First-principles data

According to r2SCAN, Tl2Cd2Te3 (Cmc21) has a net moment of 0.00 μB per atom.

According to r²SCAN+U, tetragonal Cs2KFeF6 (P4/mmm) has a net moment of 0.00 μB per atom.

At the HSE06 level, cubic AgBr (silver bromide) (Pm-3m) shows a net moment of 0.00 μB per atom.

At the r2SCAN level, tetragonal BaCrO4 (barium chromate) (I4_1/a) shows a net moment of 0.00 μB per atom.

At the HSE06 level, hexagonal KCu3S2 (P6_3/mmc) shows a net moment of 0.00 μB per atom.

According to r2SCAN, orthorhombic TaPt2 (Immm) has a net moment of 0.00 μB per atom.

At the r2SCAN level, tetragonal Rb8Fe2Au7As2 (I4/mmm) shows a net moment of 0.00 μB per atom.

According to PBE, hexagonal MgNi3B2 (P6_222) has a net moment of 0.00 μB per atom.

According to r²SCANh, trigonal BaCa2Bi2 (P-3m1) has a net moment of 0.00 μB per atom.

According to r²SCAN+rVV10, CsSnBSe3 (R3) has a net moment of 0.00 μB per atom.

At the r²SCAN+rVV10 level, rhombohedral RbAuBr2 (R-3m) shows a net moment of 0.00 μB per atom.

According to r²SCAN+U, orthorhombic CaYCrO4 (Aem2) has a net moment of 0.00 μB per atom.